Formula; Symmetry; System; Method; Remark; Total energy with respect to the P31m configuration with 67% unlike-atom pairs [meV per atom]
Ga3Al3As2PSb3; P31m; P31m order with 33% unlike pairs; PET-OMat-S+D3(BJ) (machine-learned potential); -; 2.350
Ge2 Mg3 N6 Si1; P31c, No. 159; -; r²SCAN; doubtful: it includes the strain energy of another functional's geometry; 3.036
Ga3 Li1 Na2 S3 Se3; P31m, No. 157; P31m atomic arrangement with 33% mixed pairs; HSEsol; doubtful: it includes the strain energy of another functional's geometry; -5.404